First-principles data

Within HISS, CaF2-type NiSi<sub>2</sub> (+2.25% biaxial strain parallel to (110), zero out-of-plane strain) (remark: without LO-TO splitting) is found to have a highest zone-center phonon frequency of 331 cm⁻¹.
Within r2SCAN meta-GGA, rhombohedral VNb<sub>2</sub>C<sub>2</sub> in R-3m, No. 166 is found to have a density of 7.206 g/cm³, a mean distance to the nearest neighbour of 2.144 Å, a lattice constant a of 3.098 Å, a lattice constant c of 21.68 Å and a mean distance from the V site to its 6 nearest neighbours of 2.146 Å.
trigonal SnGe<sub>3</sub>C<sub>2</sub> in P3m1, No. 156 was studied in HSE06 hybrid DFT (remark: without LO-TO splitting), where its highest zone-center phonon frequency equals 681 cm⁻¹.
Within r2SCAN meta-GGA, cubic Mg<sub>4</sub>LaY in F-43m, No. 216 is found to have a computed band gap of 0.00 eV.
tetragonal Cu<sub>3</sub>Ni in I4/mmm, No. 139 was studied in revTPSS, where its density of states within about 0.2 eV of the Fermi level equals 0.450 states/eV per atom and its mean Fermi velocity equals 5.543 10⁵ m/s.
InNiSb in F-43m was studied in HSE06 hybrid DFT (remark: doubtful: it includes the strain energy of another functional's geometry), where its formation energy equals -0.24 eV per atom.
tetragonal PbZnSe<sub>2</sub> in I-42d, No. 122 was studied in PET-OMAD-S (machine-learned potential) (remark: doubtful: it relaxed to a cell whose proportions differ from the given one's by over 8%), where its volume equals 26.5 Å³ per atom.
Within revTPSS, CaRuPb2O6 in R-3 (remark: doubtful: it includes the strain energy of another functional's geometry) is found to have a formation energy of -1.41 eV per atom.
Within r2SCAN meta-GGA, CdIn2SiO6 in R-3 is found to have a bulk modulus of 167 GPa.
Within r2SCAN meta-GGA, cubic NbS in Pm-3m, No. 221 is found to have a lowest optical phonon at the zone centre (negative if imaginary) of -86.02 cm⁻¹.
Within DFT (PBEsol), ZrAgGa2 in P4/mmm is found to have a lowest optical phonon at the zone centre (negative if imaginary) of 94.99 cm⁻¹.
HfTaZn in Ima2 was studied in DFT (PBEsol), where its lowest optical phonon at the zone centre (negative if imaginary) equals 69.26 cm⁻¹, its electron-phonon coupling constant λ equals 0.391 and its electrons' mean free path at 300 K equals 3.874 nm.
Within r2SCAN meta-GGA, Ir2Ag5 in C2/m is found to have a density of 13.27 g/cm³, a mean distance to the nearest neighbour of 2.696 Å, a lattice constant a of 9.428 Å, a lattice constant b of 3.948 Å, a lattice constant c of 6.241 Å and a β of the conventional cell of 95.45 °.
Within r2SCAN meta-GGA, CsBrF2 in Pnnm (at 8 GPa) is found to have a volume of 19.8 Å³ per atom.
Within PBE0-1/3, orthorhombic LiCuIn<sub>2</sub>Te<sub>2</sub>Se<sub>2</sub> in Fmm2, No. 42 is found to have a computed band gap of 2.17 eV.
LiTlBr2 in Cmcm was studied in r2SCAN meta-GGA, where its mean electronic relative permittivity equals 3.747 and its long-wavelength refractive index (mean over directions) equals 1.936.